First-principles data

We ran HSE06 on a C atom (bonded to 4 Si at 1.86 to 1.90 Å; 2.3 Å from the defect's centre; 3.7 Å into the 4H-SiC from the interface) at interstitial H (charge -1; 5.5 Å into the 4H-SiC from the interface) in a stack of SiO2/4H-SiC(1-100) (remark: one small model of the interface) and found that its intrinsic-atomic-orbital (IAO) charge of C (ground state) is -1.07 e.